DFT results

Calculations on a (111)-oriented antifluorite K2Po surface (14.3 Å film) with WC (remark: doubtful: it includes the strain energy of another functional's geometry) yield a specific surface energy of 0.13 J m-2.
Calculations on monoclinic Y2TeSe2 in #12 with DFT (r2SCAN) yield a hole effective mass (harmonic mean over directions) of 0.382 m0.
With DFT (r2SCAN), we obtain for a neutral La monovacancy in hexagonal La3CrAlS7 in #173 (24-atom cell) a total spin moment per cell of 5 μB and a maximum site-projected spin moment of 2.797 μB.
With DD-RSH-CAM, we obtain for Mg incorporated on the Zn sublattice in chalcopyrite ZnSiP2 in #122 (1 in 8) a calculated gap between the highest occupied and lowest unoccupied levels of 1.965 eV.